Computed values

CHOH on EtCp-precovered Rh(211) (1.7 EtCp/nm²), 1.78 nm² cell by rev-vdW-DF2 => minimum adsorbate–surface C–Rh distance 2.04 Å, intra-adsorbate C–H bond length 1.11 Å, intra-adsorbate C–O bond length 1.36 Å, intra-adsorbate O–H bond length 1.00 Å